First-principles data

Crystal  Symmetry  Theory  Theoretical minimum vertical gap between the valence and conduction bands [eV]  Theoretical band gap including spin-orbit coupling [eV]
orthorhombic ordered Ge0.2Si0.8C  #36  HSE06  3.37  3.21